Simulation summary

We ran r2SCAN shifted to the HSE06 gap on Nb3 O24 P6 Ta1 (#146) and found that its static refractive index n(0) is 2.43, its high-frequency dielectric constant ε∞ is 5.89, its refractive index n (λ = 589 nm) is 1.51, its birefringence in the long-wavelength limit is 0.577, its birefringence at 589 nm is 0.464 and its photon energy hν at the 1 per micron onset of direct absorption is 0.78 eV.
When pilsenite (Bi4Te3) is calculated with r2SCAN+rVV10, the color coordinate L* is 88, the a* (CIELAB colour) is -3, the CIE 1976 b* coordinate is -2 and the CIELAB chroma is 3.
When Ga3 Ni2 Ru1 (#123) is calculated with r2SCAN, the average net Bader charge per Ni atom is -0.31 e, the average net Bader charge per Ru atom is -0.66 e and the average net Bader charge per Ga atom is 0.43 e.
We ran r2SCAN+rVV10 on As1 I5 Na2 (#8) and found that its principal component of the electric field gradient at the sodium site is 0.74 ×10²¹ V/m², its Na-site field-gradient asymmetry parameter is 0.27, its modulus of the sodium nuclear quadrupole coupling e²Qq/h is 1.85 MHz, its highest Na NQR frequency is 0.938 MHz, its principal component of the electric field gradient at the arsenic site is 3.56 ×10²¹ V/m² and its As-site field-gradient asymmetry parameter is 0.29.
We ran r2SCAN on Ga1 La4 Rh2 (#9) and found that its ρλ along the worst axis is 42.8 ×10⁻¹⁶ Ω m².
We ran r2SCAN+rVV10 on Cl6 La1 Na2 Rb1 (#146) and found that its E_f is -2.42 eV atom⁻¹.
We ran r2SCAN+U on Li2CeYF8 (I-4) and found that its energy above the convex hull is 19 meV per atom and its density ρ is 4.32 g/cc.
We ran r2SCAN on Nb3Fe8Zn (R3m) and found that its 4d-projected electron count per Nb site in the occupied bands is 4.4, its barycentre of the filled part of the Nb 4d band referenced to the Fermi energy is -2.53 eV, its 3d-projected electron count per Fe site in the occupied bands is 6.8, its barycentre of the filled part of the Fe 3d band referenced to the Fermi energy is -2.58 eV, its 3d-projected electron count per Zn site in the occupied bands is 9.9 and its barycentre of the filled part of the Zn 3d band referenced to the Fermi energy is -7.24 eV.